DFT results

Q: What does HSE12s give for VSiSb in #129?
A: The calculated band gap is 0.00 eV.